Ni2SnSb [P-6m2], +2.25% biaxial strain in the (11-20) plane
functional: HSE
electronic density of states near the Fermi level (within about 0.2 eV): 0.339 states/eV per atom
average vF: 9.390 10⁵ m/s

trigonal Cd2Be4Se3Te3 [P3m1, trigonal], +0.8% (0001) biaxial strain
functional: GGA-PBEsol
computed electronic band gap: 0.6 eV

orthorhombic ScBiO4 [Cmmm, orthorhombic]
functional: vdW-DF3-opt1
G_Hill: 69.39 GPa
polycrystalline Young's modulus (Hill): 181.6 GPa
Poisson's ratio νH in the Hill approximation: 0.309
longitudinal wave speed cL in a polycrystal: 6.077 km/s
polycrystalline shear wave velocity: 3.196 km/s
θD from the mean sound velocity: 453.1 K

trigonal AgAlS2 [P3m1, trigonal], shear strain of +1.5% between the [1-100] and [0001] directions
functional: DD-RSH-CAM
computed electronic band gap: 3.0 eV
observed: unstrained AgAlS2 (chalcopyrite, I-42d): band gap 3.13 eV

BaMn2PAs [I4mm]
functional: MACE-MPA-0 (machine-learned potential)
wavenumber of the lowest-lying optical phonon at the Brillouin zone centre (negative if imaginary): 97.74 1/cm

Al7PAs6 [R3m], +2% biaxial strain in the (0001) plane
functional: GGA-PBEsol
hole eff. mass (directional harmonic avg.): 0.244 m0
energy relative to the unstrained structure: 8.696 meV/atom
mean in-plane stress (negative in compression): 3.045 GPa

monoclinic Fe2Pd8Pt [C2/m, monoclinic]
functional: r²SCAN
average volume per atom: 15 Å³ per atom

monoclinic TaAu3Ni [C2/c, monoclinic]
functional: GGA-PBEsol
electronic density of states near the Fermi level (within about 0.2 eV): 0.450 states/eV per atom

Ba2HfBiO6 [P-1]
functional: MACE-MPA-0 (machine-learned potential)
remark: doubtful; without LO-TO splitting
highest phonon wavenumber at q = 0 (without LO–TO splitting): 677 1/cm

trigonal ZrMo2S8 [P-3m1, trigonal]
functional: PET-OMAD-S+D3(BJ) (machine-learned potential)
remark: without LO-TO splitting
highest phonon wavenumber at q = 0 (without LO–TO splitting): 529 1/cm

tetragonal CaPdAgSn2 [I-4m2, tetragonal]
functional: PET-OMat-S (machine-learned potential)
average volume per atom: 24 Å³ per atom

TiIrCu4 [F-43m], +2.4% biaxial strain in the (001) plane
functional: r²SCAN
remark: doubtful
energy relative to the unstrained structure: 14.16 meV/atom